Computed values

We ran ωB97X-D3(BJ) on the product complex of the gas-phase reaction SiCl3(CH2CH2CH3) + Si(NH2)4 → Si(NH2)3(NHSiCl2(CH2CH2CH3)) + HCl (singlet; second reactant: a molecular model of an amino group; surface modeled: silicon nitride) and found that its entropy at 298 K and 1 bar relative to the separated reactants is -160.2 J/(mol K) and its total Hirshfeld charge on the first reactant's atoms is -0.15 e.